DFT results

According to r2SCAN-L, NaGa<sub>2</sub>Hf<sub>2</sub>N<sub>5</sub> in No. 186 (element: Ga) has an average absolute NMR shielding of gallium-71 of 1432 ppm and a spread of σ(⁷¹Ga) over crystallographic sites of 79 ppm.